According to PBEsol, Sr₂GaTaO₆ in C2/m has a calculated smallest direct gap of 3.991 eV. According to r²SCAN, InCu₇O₄ in C2/m (under biaxial strain of +1.5% in the (001) plane) has a calculated smallest direct gap of 0.734 eV.